Within rSCAN, Sr3Hf3Al16 [C2/m] (remark: doubtful: it includes the strain energy of another functional's geometry) is found to have an E_form of -0.20 eV/atom.

Within rSCAN, ordered WSe0.75Te1.25 [P3m1] (remark: doubtful: it includes the strain energy of another functional's geometry) is found to have an E_form of -0.27 eV/atom.